First-principles data

When RbGaAl2Te5 (Cm) is calculated with r2SCAN+rVV10, the ΔEf is -0.7 eV/atom.

We ran r²SCAN on SrHgZn (P6_3/mmc) and found that its ΔEf is -0.4 eV/atom.

We ran r2SCAN+rVV10 on MgIn2F4 (I4/mmm) and found that its ΔEf is -2.6 eV/atom.

We ran r2SCAN+D4 on BC2N (Pmm2) and found that its ΔEf is -0.2 eV/atom.

When MoSeS (R3m) is calculated with HSE06+D3, the ΔEf is -0.9 eV/atom.

We ran r²SCAN on rock-salt zirconium monosulfide (Fm-3m) and found that its ΔEf is -1.6 eV/atom.

We ran r²SCAN on NaTl8 (P6/mmm) and found that its ΔEf is 0.0 eV/atom.

We ran HSE06+D3 on PdZrCl8 (P2) and found that its ΔEf is -1.2 eV/atom.

When P2S2BrCl (Pm) is calculated with r2SCAN+D4, the ΔEf is -0.4 eV/atom.

We ran r2SCAN+rVV10 on La6Ge2I5Br2 (C2/m) and found that its ΔEf is -1.6 eV/atom.

We ran r²SCAN on ThSiS (Imm2) and found that its ΔEf is -1.5 eV/atom.

When Rb2PtH2I2 (Pmm2) is calculated with r2SCAN+rVV10, the ΔEf is -0.8 eV/atom.

When BaAuO2 (P4/mmm) is calculated with r2SCAN+rVV10, the ΔEf is -1.6 eV/atom.

When lithium tetrahydroberyllate (Pc) is calculated with r²SCAN, the ΔEf is -0.3 eV/atom.

We ran r²SCAN on Hf3Mo3GeAs2 (P-62m) and found that its ΔEf is -0.7 eV/atom.

We ran r²SCAN on barium orthotellurate (P2_1/c) and found that its ΔEf is -2.5 eV/atom.